compound; symmetry; theory; remark; B_0 [GPa]
trigonal F6LiMoTl; P312; PET-OMat-S (machine-learned potential); -; 26
rhombohedral In2Pd3Sc2; R-3m; DFT-PBEsol; -; 109
MgZnSe2; I-42d; BEEF-vdW; -; 49
NbV2RuN4; P3m1; PET-MAD-S 1.6 (machine-learned potential); -; 302
monoclinic AsIn6PSb4; C2; PET-MAD-S 1.6 (machine-learned potential); -; 48
MgCdSi2P4; I-4; DFT-PBEsol; -; 80
hexagonal GaPdSc; P-6m2; DFT-PBEsol; -; 113
tetragonal AsCs2PSr2; P4mm; PET-OMAD-S (machine-learned potential); -; 19
Hf2Mo; P4/mmm; MACE-MPA-0 (machine-learned potential); -; 126
orthorhombic Bi2Fe; Pnnm; MACE-MPA-0 (machine-learned potential); doubtful: it relaxed to a cell whose proportions differ from the given one's by over 8%; 53
rhombohedral GaLu2N5Y2; R-3m; SevenNet-l3i5 (machine-learned potential); -; 182
Y3Ru2In; P4/mmm; hybrid DFT (HSE06); -; 92
rhombohedral AuIr3Sr2; R-3m; DFT-PBEsol; -; 146
RuTe2; Pa-3; DFT (r2SCAN); -; 121
trigonal PRbSn; P3m1; PET-OMat-S (machine-learned potential); -; 26
monoclinic Ag2LiO6Sc3; C2/m; MACE-MPA-0 (machine-learned potential); -; 113